## quartz (SiO2) in P3221, trigonal, sulfur–sodium complex (S_O–Na_i), charge 0, spin 1/2, about C1 symmetry, nucleus: O with 2 Si at 1.59 to 1.73 Å and 1 Na at 2.48 Å, 1.73 Å from the atom with the most spin
r2SCAN on HSE06 geometries results
remark: in a test radical the isotropic part was over 25% off the all-electron value
¹⁷O A_iso: -119 MHz
anisotropic part b of the ¹⁷O hyperfine interaction (A∥ = a_iso + 2b): -18.2 MHz

## hafnon (HfSiO4), silicon–hydrogen complex (Si_Hf–H_i), lowest-energy configuration for each charge state
DD-r2SCAN results
remark: not checked against measurements
algebraically smallest eigenvalue of Pij, the elastic dipole tensor, in the -1 charge state with EF at the valence-band edge (positive if the crystal expands): 8.1 eV
intermediate principal double-force moment of the defect (elastic dipole, positive = expansive), charge -1, Fermi level at the top of the valence band: 14.0 eV
elastic dipole tensor, max. principal value (q = -1, EF at VBM, > 0 for expansion): 18.0 eV

## zinc-blende InP in F-43m, O on P's site next to P on In's site, charge +3, C3v symmetry, local vibrational mode: the 5th highest of 5 found about its light atoms, 2-fold degenerate, in a phonon gap
DFT (r2SCAN) results
remark: its lab check passed, but had no case like this
harmonic ¹⁶O → ¹⁸O isotope shift for the defect O atom: -2.7 1/cm

## m-ZrO2, strontium–tantalum complex (Sr_Zr–Ta_Zr), charge 0, spin 1/2, about C1 symmetry, nucleus: Ta with 7 O at 1.86 to 2.26 Å, part of the defect, 3.92 Å from the atom with the most spin
DD-PBE0 on HSE06 geometries results
remark: transition-metal guests' couplings missed their lab check; this charge is never the stable one; the PAW potential made test molecules' isotropic parts too large; the isotropic part lacks core polarization
isotropic hyperfine interaction parameter for tantalum-181: -0.36 MHz

## wurtzite GaN, scandium–vacancy complex (Sc_Ga–V_N), charge -1, spin 1, about Cs symmetry, nucleus: Ga with 3 N at 1.99 to 2.01 Å, 2.89 Å from the atom with the most spin, mean of 2 alike
PBEsol on HSE06 geometries results
remark: the ground state is unsure; the isotropic part lacks core polarization
⁶⁹Ga isotropic hyperfine coupling: 685 MHz
dipolar hyperfine coupling T(⁶⁹Ga) (A∥ = A_iso + 2T): 21.0 MHz

## aqueous cleavage of the Sn-O bond of Sn(OH)3-OZn(OH)(H2O)2 (a cluster model of an oxide of In, Ga, Zn or Sn, such as IGZO or ITO) by acid hydrolysis with H3O⁺, explicit solvation by 3 extra waters, 1 molar etchant, hydrolytic mechanism
ωB97M-V/C-PCM//B3LYP-D4 results
remark: this method missed its lab check; includes the metal's uptake of water; the metal may hold too few waters; forms with a further bridge, which can be much lower, were left out
complexation free energy at 25 °C (reactant complex minus separated reactants): -161.1 kJ/mol
G_rel(TS) referenced to separated reactants, Sn-O bond cleavage plus H transfer, 25 °C: -109.3 kJ/mol
Gibbs free energy of the product complex relative to the separated reactants at 25 °C: -132.9 kJ/mol

## β-Ga2O3 in C2/m, monoclinic, carbon incorporated on the oxygen sublattice, charge -1, spin 1/2, on the O site with 3 Ga at a mean 1.87 Å, about Cs symmetry, nucleus: Ga with 1 C at 1.87 Å and 3 O at 1.87 to 1.91 Å, 1.87 Å from the atom with the most spin, mean of 2 alike
DD-PBE0 on HSE06 geometries results
⁶⁹Ga quadrupole coupling constant: -46.5 MHz
∫(ρ↑ − ρ↓) dV over the atom's Voronoi cell: 0.015 electrons

## the reaction CO2* → CO* + O* on Si-terminated NiSi2(111) precovered with 7.8 CO per nm², 1.15 nm² cell
RPBE//rev-vdW-DF2 results
remark: the layer has a lower arrangement that the search missed; the barrier may be too high, as the path starts above the reactants' lowest state; the surface itself rearranges; the layer rearranges into a higher form than its reference, and a lower one may exist; the layer is metastable
coverage-induced shift of the transition-state energy from its clean-surface value, both relative to the gas phase: 1.74 eV

## amorphous In-Ga-Zn oxide (In:Ga:Zn = 5:1:6), O atom (of a hydroxyl; neighbours In at 2.26 Å (which has 6 O), In at 2.37 Å (6 O), In at 2.39 Å (5 O); H at 0.973 Å; 0.97 Å from the defect) at interstitial H (charge -1; as a hydroxyl; nearest metals Zn at 2.6 Å, In at 2.7 Å, Ga at 2.8 Å, In at 2.9 Å and In at 2.9 Å)
DFT (r2SCAN) results
remark: such values missed their lab check; a learned potential made the glass; it may ionize in a larger cell; metals trap two of the electrons, and in HSE06 such forms are almost never as stable as charge +1
¹⁷O quadrupolar coupling constant C_Q: -5.51 MHz
quadrupole asymmetry parameter η: 0.40

## reaction Si2H6* → 2 SiH3* on Si-terminated tetragonal WSi2(112) precovered with 14.5 Si per nm², surface cell area 1.24 nm²
harmonic transition-state theory on optB88-vdW//rev-vdW-DF2 results
remark: the same calculation in rev-vdW-DF2 missed its lab check on clean surfaces' barriers; the surface itself rearranges; the layer rearranges into a lower form than its reference; an adsorbed state may be short-lived; the search may have missed a lower arrangement of the layer
200 °C forward rate constant, log10(k/s⁻¹): -1.2
300 °C forward rate constant, log10(k/s⁻¹): 1.0
400 °C forward rate constant, log10(k/s⁻¹): 2.5

## amorphous oxide of Ga and Zn in the atomic ratio 1:5, Zn atom (bonded to 4 O; 2.52 Å from the defect) at an O vacancy holding one H (charge +1; as H on metal; the missing O was bonded to 1 Ga and 3 Zn; nearest metals Ga at 1.8 Å, Zn at 2.0 Å, Zn at 2.5 Å, Zn at 2.7 Å and Ga at 3.2 Å)
DFT (r2SCAN) results
remark: such values missed their lab check; a learned potential made the glass
nuclear quadrupole coupling constant C_Q of ⁶⁷Zn: 28.8 MHz
quadrupole asymmetry parameter η: 0.76

## bilayer of SnSSe (Se-Sn-S from the bottom) on SnSSe (S-Sn-Se from the bottom) in AbC BcA stacking, stacking written from the bottom layer up, anion sites capitalized
DFT (LDA) results
remark: not checked against measurements
bilayer energy minus that of the AbC AbC stacking sequence: 30.91 meV per unit cell
vdW gap d_vdW (atomic plane to atomic plane): 3.006 Å
in-plane rigid-layer mode frequency: 14.7 1/cm
wavenumber of the rigid-layer breathing mode: 28.8 1/cm